First-principles data

monoclinic NaNi₄O₈ in C2/m, #12; r²SCAN; resistivity times mean free path 37.7 10⁻¹⁶ Ω m²; resistivity times mean free path, along the best axis 29.0 10⁻¹⁶ Ω m²; resistivity times mean free path, along the worst axis 71.3 10⁻¹⁶ Ω m²; spin polarisation of the current, negative for the minority spin 100 %
trigonal BaK₅Nb₆O₁₈ in P-3m1, #164; r²SCAN; resistivity times mean free path 40.4 10⁻¹⁶ Ω m²; resistivity times mean free path, along the best axis 37.4 10⁻¹⁶ Ω m²; resistivity times mean free path, along the worst axis 48.1 10⁻¹⁶ Ω m²; spin polarisation of the current, negative for the minority spin 0.00 %